Computed values

Calculations on a surface O atom (bonded to 3 Ti, and to Al of the adsorbate; 0.1 Å above the adsorbate-free surface's top heavy atom) beside intact adsorbed AlMe2Cl on TiN(111), with a full layer of O in the places of the next N, and H on one O in three (coverage 1.08 per nm²) with PBEsol ΔSCF on r2SCAN+rVV10 geometries (remark: its lab check passed, but had no case like this; an idealized termination) yield a core-level O 1s binding energy (from the Fermi level, calibrated to one measured line) of 531.07 eV.
Calculations on Ru(dmbd) adsorbed on Ru(10-15) (dmbd: 2,3-dimethylbutadiene) with RPBE//rev-vdW-DF2 (remark: the same calculation in rev-vdW-DF2 missed its lab check) yield a formation energy (against Ru(s), CH4(g) and H2(g)) of 5.50 eV.
With B2GP-PLYP-D3(BJ)//ωB97X-D3(BJ), we obtain for gaseous NbF5(C2H4) (name: (ethylene)pentafluoroniobium) (remark: not checked against measurements; DFT may falsely share the charge between the ion's pieces) an adiabatic ionization energy (the cation is in loosely held pieces) of 10.12 eV.
Calculations on the ionizing collision of an electron with a free AlH molecule yielding Al + H⁺ + 2e with B2GP-PLYP-D3(BJ)//ωB97X-D3(BJ) (remark: not checked against measurements) yield a thermochemical threshold energy at 0 K of 16.54 eV.
Calculations on the reaction Mo((CH3)3CN)2(N(CH3)2)2(g) + Si2Cl6(g) + 4 H2(g) → MoSi2(s) + 2 CH3C(CH2)CH3(g) + 2 CH3NCH2(g) + 6 HCl(g) + 2 NH3(g) with r2SCAN+rVV10//rev-vdW-DF2 (remark: this method missed its lab check, putting depositions too far uphill) yield an electronic reaction energy of 5.46 eV, a reaction free energy with each gas at 1 bar (200 °C) of 0.76 eV, a reaction free energy with each gas at 1 bar (300 °C) of -0.19 eV and a reaction free energy with each gas at 1 bar (400 °C) of -1.12 eV.
Calculations on the reaction NiCl<sub>2</sub>(OH<sub>2</sub>)(g) + e⁻ → NiCl(OH<sub>2</sub>)⁺(g) + Cl(g) + 2e⁻ with PBE0-D3(BJ)//ωB97X-D3(BJ) (remark: not checked against measurements) yield a thermochemical threshold energy at 0 K of 11.35 eV.
Calculations on the Y<sub>Hf</sub> defect in m-HfO<sub>2</sub> (charge +1, spin 1, about C1 symmetry, nucleus: Y with 7 O at 2.17 to 2.36 Å, part of the defect, 2.36 Å from the atom with the most spin) with HSE06 (remark: a lower, rearranged state exists; the isotropic part lacks core polarization) yield an isotropic ⁸⁹Y hyperfine coupling a of -0.56 MHz and an axial ⁸⁹Y hyperfine coupling b (A∥ = a + 2b) of -0.84 MHz.
With PBEsol on HSE06 geometries, we obtain for the O<sub>i</sub>-O<sub>i</sub> associate in monoclinic ZrHfO<sub>4</sub> in #7 (polar orthorhombic phase, Hf and Zr in alternate (001) planes, charge -1, spin 1/2, about C1 symmetry, nucleus: Hf with 7 O at 2.06 to 2.24 Å, 2.06 Å from the atom with the most spin) (remark: this charge is never the stable one; the isotropic part lacks core polarization) an isotropic ¹⁷⁷Hf hyperfine coupling a of -7.94 MHz and an axial ¹⁷⁷Hf hyperfine coupling b (A∥ = a + 2b) of -0.30 MHz.
Calculations on the reaction SiF2* → SiF* + F* on Mo(321) with harmonic transition-state theory on RPBE//rev-vdW-DF2 yield a log10 of the forward rate constant in s⁻¹ (200 °C) of 11.6, a log10 of the forward rate constant in s⁻¹ (300 °C) of 11.9, a log10 of the forward rate constant in s⁻¹ (400 °C) of 12.0, a log10 of the backward rate constant in s⁻¹ (300 °C, per site at unit coverages) of 3.3 and a log10 of the reaction probability per collision from the gas (300 °C) of 0.0.
Calculations on the gas-phase reaction GaEt3 + H2S → GaEt2(SH) + C2H6 with transition-state theory on PBE0-D3(BJ) (remark: not checked against measurements; the barrier from the reactants' complex may be much higher) yield a log10 of the rate per molecule in s⁻¹ under 100 Pa of the co-reactant (200 °C) of -0.4, a log10 of the rate per molecule in s⁻¹ under 100 Pa of the co-reactant (300 °C) of 0.1 and a log10 of the rate per molecule in s⁻¹ under 100 Pa of the co-reactant (400 °C) of 0.5.
Calculations on the etch step (*NH)(*O)2SiF + HF(g) + HF(g) → (*NH)(*O)SiF2 + *OH + HF(g) (HF breaking the Si-O back bond, with a second HF as the proton's relay; NH in place of one of the site's O neighbours) on single-silanol-terminated (101) surface of α-cristobalite SiO<sub>2</sub> with a hydroxyl density of 4.9 nm⁻² (computational cell spanning 1.63 nm² in the surface plane) with RPBE//r2SCAN+rVV10 (remark: not checked against measurements) yield a co-adsorption energy of both molecules before reaction (negative if bound) of -0.72 eV, a reaction energy (from the separated reactants to the separated products) of 0.53 eV, a reaction energy (from the separated reactants to the separated products, at the best site found) of -0.05 eV and a reaction energy (from the separated reactants to the adsorbed products, before desorption) of 0.28 eV.
Calculations on an In atom (bonded to 5 O at 2.04 to 2.26 Å) in low-density amorphous InGaZnO<sub>4</sub> (5.24 g/cm³) (quenched structure 5, no defects) with r2SCAN with semicore states (remark: such values missed their lab check, which had only other elements; a learned potential made the glass) yield a quadrupole coupling C_Q of ¹¹⁵In of 295 MHz.
Calculations on an O atom (bonded to 2 In, 1 Ga and 1 Zn at 1.85 to 2.33 Å) in amorphous In-Ga-Zn-O (In:Ga:Zn = 2:1:1) (quenched structure 5, no defects) with r²SCAN (remark: such values missed their lab check; a learned potential made the glass) yield a quadrupole coupling C_Q of ¹⁷O of -1.76 MHz and a field-gradient asymmetry η of 0.60.
With HSE06 on r2SCAN geometries, we obtain for bulk InAs (F-43m) in which Ge substitutes for 6.25% of the In (N_Ge = 1.1×10²¹ cm⁻³) (regular array of uncharged dopant atoms, r2SCAN+rVV10-optimized cell of the undoped host, spin-orbit effects omitted) (remark: this method missed its lab check; the sampled k-points may miss some valleys) a rise of the absorption edge (undoped host with as many electrons in jellium) of 1.578 eV, an optical effective mass (undoped host with as many electrons in jellium) of 0.248 m_e and a unscreened plasma energy (undoped host with as many electrons in jellium) of 2.49 eV.
With r²SCAN, we obtain for the B<sub>Si</sub>-Bi<sub>Si</sub> associate in c-Si (net charge 0 e) (remark: such values missed their lab check; one k-point can split like atoms by about 0.3 eV; the frozen core may make Si's shifts 10 to 20% too large) an initial-state Si 2p binding-energy shift from the perfect crystal (mean over 3 atoms 2.6 Å from the defect's centre) of -0.05 eV, an initial-state Si 2p binding-energy shift from the perfect crystal (mean over 3 atoms 3.3 Å from the defect's centre) of 0.24 eV, an initial-state Si 2p binding-energy shift from the perfect crystal (mean over 5 atoms 3.9 Å from the defect's centre) of -0.01 eV, an initial-state Si 2p binding-energy shift from the perfect crystal (mean over 3 atoms 4.6 Å from the defect's centre) of -0.11 eV and an initial-state Si 2p binding-energy shift from the perfect crystal (mean over 2 atoms 5.1 Å from the defect's centre) of 0.09 eV.
Calculations on atomic H adsorbed on Si-terminated MnP-type RhSi(011) (axes b < a < c) with rev-vdW-DF2 yield a net Bader charge on the adsorbate of -0.63 e, a work function change on adsorption (one adsorbate per 1.58 nm²) of 0.08 eV and a highest harmonic wavenumber of the adsorbate of 2032 cm-1.